First-principles data

DFT-r2SCAN predicts that RbMnO2 (space group #2) has a calculated density of 4.20 g/cc, an E_hull (compound itself excluded from the hull) of -59 meV/atom and a cohesive energy Ec of 4.38 eV/atom. DFT-r2SCAN gives Ca2ScO3 (space group Immm) a calculated density of 3.79 g/cc, an E_hull (compound itself excluded from the hull) of 92 meV/atom, a cohesive energy Ec of 5.92 eV/atom and a density of states at the Fermi level of 0.28 per eV per atom. r²SCAN+rVV10 gives Zn2GaO2N (space group #36) a calculated density of 5.88 g/cc, an E_hull (compound itself excluded from the hull) of 6 meV/atom and a cohesive energy Ec of 4.14 eV/atom. r²SCANh predicts that MnIn7Ga24N32 (space group #215) has a calculated density of 6.36 g/cc and an E_hull (compound itself excluded from the hull) of 71 meV/atom.